Computed values

compound, case, method, remark, average static electronic dipole polarizability [Å³]
gaseous VO(OH), name: hydroxooxovanadium, ωB97M-V without VV10//ωB97X-D3(BJ), not checked against measurements, 5.61
gaseous ScI2, name: scandium diiodide, ωB97M-V without VV10//ωB97X-D3(BJ), not checked against measurements, 15.8
gaseous B(O)Me, name: methyloxoboron, ωB97M-V without VV10//ωB97X-D3(BJ), not checked against measurements, 4.27
gaseous CuI2, name: copper diiodide, ωB97M-V without VV10//ωB97X-D3(BJ), not checked against measurements, 31.9
gaseous IrOCl4, name: tetrachlorooxoiridium, ωB97M-V without VV10//ωB97X-D3(BJ), not checked against measurements, 16.1
gaseous InMe(OAc), name: (acetato)(methyl)indium, ωB97M-V without VV10//ωB97X-D3(BJ), not checked against measurements, 13.0
gaseous Ge(dmamp), name: (1-dimethylamino-2-methyl-2-propoxo)germanium, ωB97M-V without VV10//ωB97X-D3(BJ), not checked against measurements, 18.9
gaseous Sn(vinyl), name: vinyltin, ωB97M-V without VV10//ωB97X-D3(BJ), not checked against measurements, 11.7
gaseous SiH2(OEt)2, name: diethoxysilane, ωB97M-V without VV10//ωB97X-D3(BJ), not checked against measurements, 12.6
gaseous TiMeCl2, name: dichloro(methyl)titanium, ωB97M-V without VV10//ωB97X-D3(BJ), not checked against measurements, 11.7
gaseous SeO3, name: selenium trioxide, ωB97M-V without VV10//ωB97X-D3(BJ), not checked against measurements, 5.36
gaseous Al(OMe)3, name: trimethoxoaluminium, ωB97M-V without VV10//ωB97X-D3(BJ), not checked against measurements, 10.8